compound; space group; system; functional; remark; Em at +2% biaxial (001) in-plane strain [eV]
hexagonal La2O3; P-3m1; S migration by the vacancy mechanism, path: the lowest for long-range travel within one plane, on O's site, paired with a vacancy of O, charge +2; DFT (r2SCAN); "it may have changed its form; not checked against measurements"; 1.510